{"compound": "aqueous [TiF3(OH)(H2O)2]⁻", "system": "octahedral, doublet", "method": "B3LYP-D4/C-PCM with no outer waters", "harmonic frequency of the highest-energy normal mode [cm⁻¹]": 3839}
{"compound": "aqueous-phase [Hf(C2H4NO2)(OH)2(H2O)3]+", "system": "pentagonal bipyramidal, singlet, ligand bound by 1 amine N and 1 carboxyl O; ligand, in any protonation state: glycinate", "method": "B3LYP-D4/C-PCM with no outer waters", "harmonic frequency of the highest-energy normal mode [cm⁻¹]": 3871}
{"compound": "aqueous [Pb(HPO4)(H2O)4]", "system": "roughly square pyramidal, singlet, ligand bound by 1 phosphoryl O, protonated at phosphoryl O; ligand, in any protonation state: phosphate", "method": "B3LYP-D4/C-PCM with no outer waters", "harmonic frequency of the highest-energy normal mode [cm⁻¹]": 3819}
{"compound": "[Cu(C6H4O2)2]³⁻ in aqueous solution", "system": "roughly seesaw, singlet, ligand bound by 4 phenolic O; ligand, in any protonation state: catecholate", "method": "B3LYP-D4/C-PCM with no outer waters", "harmonic frequency of the highest-energy normal mode [cm⁻¹]": 3171}
{"compound": "[Hf(C2H2O3)(H2O)6]²⁺ in aqueous solution", "system": "dodecahedral, singlet, ligand bound by 1 alcohol O and 1 carboxyl O; ligand, in any protonation state: glycolate", "method": "B3LYP-D4/C-PCM with no outer waters", "harmonic frequency of the highest-energy normal mode [cm⁻¹]": 3820}
{"compound": "[Ce(C9H6NO)(H2O)6]²⁺ in aqueous solution", "system": "square antiprismatic, doublet, ligand bound by 1 phenolic O and 1 ring N; ligand, in any protonation state: 8-hydroxyquinolinate", "method": "B3LYP-D4/C-PCM with no outer waters", "harmonic frequency of the highest-energy normal mode [cm⁻¹]": 3841}
{"compound": "[WOF3(OH)2]²⁻ in aqueous solution", "system": "octahedral, doublet", "method": "B3LYP-D4/C-PCM with no outer waters", "harmonic frequency of the highest-energy normal mode [cm⁻¹]": 3770}
{"compound": "aqueous [Cr(CH3N5)(OH)2(H2O)3]⁺", "system": "octahedral, quartet, ligand bound by 1 ring N, protonated at ring N; ligand, in any protonation state: 5-aminotetrazolate", "method": "B3LYP-D4/C-PCM with no outer waters", "harmonic frequency of the highest-energy normal mode [cm⁻¹]": 3816}
{"compound": "[Au(C2H6NO)(H2O)2]²⁺ in aqueous solution", "system": "square planar, singlet, ligand bound by 1 alcohol O and 1 amine N; ligand, in any protonation state: ethanolamine", "method": "B3LYP-D4/C-PCM with no outer waters", "harmonic frequency of the highest-energy normal mode [cm⁻¹]": 3739}
{"compound": "[MoO3(C7H4O3)(H2O)]²⁻ in aqueous solution", "system": "distorted octahedral, singlet, ligand bound by 1 carboxyl O and 1 phenolic O; ligand, in any protonation state: salicylate", "method": "B3LYP-D4/C-PCM with no outer waters", "harmonic frequency of the highest-energy normal mode [cm⁻¹]": 3839}